Within r2SCAN on HSE06 geometries, the tungsten–vacancy complex (W(Hf)–V(O)) in ordered Hf0.5Zr0.5O2 [Pc] (polar orthorhombic phase, Hf and Zr in alternate (001) planes, charge +1, spin 1/2, on the O site with 2 Hf and 2 Zr at a mean 2.19 Å, about C1 symmetry, nucleus: Zr with 6 O at 2.06 to 2.23 Å, 3.41 Å from the atom with the most spin) (remark: not checked against measurements) is found to have a ⁹¹Zr quadrupole coupling constant CQ of -50.3 MHz.
Within HSE06, Ta on Zr's site next to Y on Zr's site in monoclinic ZrO2 [P21/c] (charge -1, spin 1/2, about C1 symmetry, nucleus: Zr with 7 O at 2.01 to 2.31 Å, 3.93 Å from the atom with the most spin) (remark: not checked against measurements) is found to have a ⁹¹Zr quadrupole coupling constant CQ of -28.1 MHz and a ηQ of 0.43.